Simulation summary

According to rev-vdW-DF2, the reaction CH3CH2I* → C2H5* + I* on Mo(110) precovered with 1.7 PhEt per nm² (1.75 nm² cell, PhEt: ethylbenzene) (remark: this method missed its lab check on clean surfaces' barriers; a structure isn't fully relaxed; the search may have missed a lower arrangement of the layer; the clean surface's cell may differ in width) has a transition-state energy relative to that on the clean surface, both referenced to the gas phase of 0.18 eV.
At the rev-vdW-DF2 level, N2O(ads) → N2(ads) + O(ads) on Ru(0001) at a PhEt precoverage of 1.3 nm⁻² (1.59 nm² cell, PhEt: ethylbenzene) (remark: this method missed its lab check on clean surfaces' barriers; the clean surface's value is doubtful; the clean surface's cell may differ in width) shows a transition-state energy relative to that on the clean surface, both referenced to the gas phase of -0.09 eV.